Simulation summary

PBEsol on HSE06 geometries predicts that Ag on Sn's site in rutile SnO2 (P42/mnm) (charge -1, spin 1, about D2h symmetry, nucleus: O with 2 Sn at 2.02 Å and 1 Ag at 2.14 Å, 2.14 Å from the atom with the most spin, mean of 4 alike) has an isotropic ¹⁷O hyperfine coupling a of -30.1 MHz, an axial ¹⁷O hyperfine coupling b (A∥ = a + 2b) of -14.2 MHz, a quadrupole coupling eQVzz/h of ¹⁷O of 7.39 MHz and a net spin on the atom (in its Voronoi cell) of 0.178 electrons.